DFT results

## glassy GeS2, one H2O molecule, at one cell's bottleneck, in a ring of 9 Ge and 9 S atoms, centred 2.72 Å from the nearest atom of the undisturbed glass, closest contact H to S 2.31 Å
r2SCAN+rVV10 results
remark: a learned potential made the glass; a lower path may be missing
jump length across the barrier: 3.5 Å
max. net displacement of a matrix atom in the diffusion jump: 0.4 Å
single-jump E_a from the less stable side (coarser settings): 0.10 eV
single-jump E_a from the more stable side (coarser settings): 0.24 eV

## amorphous SiOₓ with x = 1.75 (modelled as Si40O70), one triplet O2 molecule, at one cell's bottleneck, in a ring of 7 Si and 6 O atoms, centred 2.34 Å from the nearest atom of the undisturbed glass, closest contact O to O 2.63 Å
r2SCAN+rVV10 results
remark: the glass is a bond-switching model; the search can miss sites where the gas takes an electron or reacts
jump length across the barrier: 4.9 Å
max. net displacement of a matrix atom in the diffusion jump: 0.1 Å
single-jump E_a from the less stable side (coarser settings): 0.41 eV
single-jump E_a from the more stable side (coarser settings): 0.43 eV